Formula	System	Method	Remark	Stable charge across the gap of Si0.75Ge0.25 [e]
interstitial O near the interface of SiO2 on Si0.75Ge0.25(001) strained to Si	1.2 Å into the Si0.75Ge0.25 from interface 2, bonded to 2 Si at charge 0	TASK	one site in one model; shallow levels aren't counted	0.00